crystal  space group  system  method  result
Au2Y  I4/mmm  -  r²SCAN+rVV10  theoretical density 13.02 g/cm^3; energy relative to the most stable decomposition products -66 meV per atom; cohesive energy of the solid 4.90 eV/atom; electronic DOS g(EF) 0.34 per eV per atom
Ba3Ge4Te  Pnma  neutral Te vacancy, Te-rich  r²SCAN+rVV10  defect formation enthalpy ΔHf 4.13 eV